DFT results

The band of the C-C stretch of CH3 bonded to C (mixed with the rock of CH3 bonded to C; the higher in wavenumber of 2 such; 2 modes per cell) at the reacting site after the step O-H* + SiMe3(NEt2) → O-SiMe2(NEt2)* + CH4 on a-SiO₂ with 4.1 surface OH sites per nm² (slab model with a cell area of 1.5 nm²) was studied in DFT (PBEsol) (remark: not checked against measurements; one small patch, and a learned potential made the glass; the product may have lower forms; rough, from few k-points), where its infrared intensity (per cell, summed over both in-plane directions) equals 72 km/mol.